Calculated properties

DFT-r2SCAN gives P21/c HfO2 co-doped with 12.5% Gd and 6.25% Ge on the cation sublattice, charge-compensated by vacancies on 3.12% of O sites (fully relaxed Hf26Gd4Ge2O62 supercell, one special quasi-random structure) (remark: not checked against measurements; a more distorted form of the stress-free monoclinic phase is lower) an energy relative to the polar Pca21 phase of -13.6 meV per formula unit.
DFT (LDA) gives P42/nmc tetragonal Hf0.5Zr0.5O2 containing 25% cerium on the metal sites (fully relaxed Hf12Zr12Ce8O64 supercell, one special quasi-random structure) (remark: the same calculation in r2SCAN+rVV10 missed its lab check) an energy relative to the polar Pca21 phase of -19.1 meV per formula unit.